First-principles data

[HSE06 on r²SCAN+rVV10 geometries] isolated slab with 6 metal-atom layers built from bulk P42/nmc ZrO₂ in the (110) orientation, indexed on a 3.6 × 3.6 × 5.2 Å cell, with 1 × (O added as a peroxide) on each face per 26 Å² cell (remark: not checked against measurements; it may have no barrier to the lower form; only metastable; the k-mesh can miss a band edge): E_vac − E_CBM(bulk) averaged over both faces = 3.15 eV
[r²SCAN+rVV10] m-Hf₀.₅Zr₀.₅O₂ (001) slab in vacuum (P21/c, 6 cation layers), Hf and Zr in alternate planes, with 2 × (O replaced by NH) on each face per 27 Å² cell (remark: not checked against measurements; sensitive to the arrangement of H; the k-mesh can miss a band edge): bulk-based electron affinity of the surface with the higher vacuum level = 1.90 eV, electron affinity (EA) based on the bulk conduction band edge, on the side where the vacuum level is lower = 1.49 eV
[r²SCAN+rVV10] a free-standing (100) film of 6 cation layers cut from antipolar orthorhombic (Pbca) HfO2, indexed on a 10.0 × 5.2 × 5.0 Å cell, with 2 H2O taken up on each face per 26 Å² cell (remark: not checked against measurements; sensitive to the arrangement of H; the k-mesh can miss a band edge): E_vac − E_CBM(bulk) averaged over both faces = 2.46 eV
[r²SCAN+rVV10] freestanding rutile-type TiO₂ (P42/mnm) nanosheet with (101) faces and a thickness of 6 cation layers, 2×1 cell, with 1 × (O replaced by 2 F) on each face per 50 Å² cell (remark: not checked against measurements; the k-mesh can miss a band edge): E_vac − E_CBM(bulk) averaged over both faces = 5.45 eV